crystal; space group; case; theory; remark; M_tot per cell [μB]; highest spin magnetic moment among all atomic sites [μB]
monoclinic W2Se3Te; Cm; neutral antisite W on the Te sublattice (W_Te), 24-atom cell; r2SCAN+rVV10; doubtful: the moment doesn't fit the electron count, so bands are partly filled on this k-mesh; 0.508; 0.191